* ordered Hf0.25Zr0.75O2 [No. 115], -2% uniaxial deformation along [110]: PET-MAD-S 1.6 (machine-learned potential) energy relative to the unstrained cell 6.006 meV/atom, uniaxial stress, positive in tension -8.572 GPa
* CSi5 [P-3m1]: MACE-MPA-0 (machine-learned potential) volume 17.0 Å³/atom
* IGZO (InGaZnO4) [No. 160]: DFT-PBE formation energy -1.64 eV/atom
* RuFeBr6, sheet, +1.6% biaxial strain in its plane: DFT-PBE density of states within about 0.2 eV of the Fermi level 0.773 states/eV per atom, spin polarisation near the Fermi level -95.51 %, largest spin moment on one atom 3.602 μB
* HfSiC2 [P3m1], P3m1 order with 12% unlike pairs: DFT-PBEsol theoretical band gap 0.62 eV
* ordered MoSe1.5Te0.5 [No. 156], (0001) plane strained biaxially by -1.2%: SevenNet-0+D3(BJ) (machine-learned potential) energy relative to the unstrained cell 3.836 meV/atom, mean in-plane stress, positive in tension -2.461 GPa
* stannite copper cadmium tin selenide, (001) plane strained biaxially by +0.5%: DFT (LDA) energy relative to the unstrained cell 0.247 meV/atom, mean in-plane stress, positive in tension 0.338 GPa
* Pb2ZrTiO6 [I4mm], -0.8% biaxial strain in the (001) plane: DFT-PBEsol lattice constant a 5.624 Å, lattice constant c 8.398 Å, density 8.120 g/cm³, mean distance to the nearest neighbour 2.042 Å, shortest distance from Ti to its first shell of neighbours 1.823 Å, longest distance from Ti to its first shell of neighbours 2.240 Å
* Al2 Rh1 Ru1 [No. 123]: DFT-PBE density of states within about 0.2 eV of the Fermi level 0.406 states/eV per atom, mean Fermi velocity 5.767 10⁵ m/s
* MnCoNi6 [R-3m], at 16 GPa: DFT-PBEsol lattice constant a 3.841 Å, lattice constant c 18.81 Å, density 9.661 g/cm³, mean distance to the nearest neighbour 2.340 Å, shortest distance from Mn to its first shell of neighbours 2.354 Å, longest distance from Mn to its first shell of neighbours 2.356 Å
* In1 Sc3 Se1 Te5, freestanding sheet: DFT (LDA) (remark: doubtful) work function 5.05 eV
* monoclinic ZrO2 [P21/c], +2.25% biaxial strain in the (001) plane: AM05 mean electron effective mass 1.74 m_e
* LaYGa2O6 [R32]: PET-OMat-S (machine-learned potential) volume 11.8 Å³/atom
* As1 Li2 Mg1 O8 P1 Pb1 [No. 143]: DFT-PBEsol theoretical band gap 4.24 eV
* iron telluride (FeTe), freestanding sheet: DFT-PBEsol work function 4.24 eV
* K3Cl2Br [P-6m2]: MS2 theoretical smallest direct gap 5.048 eV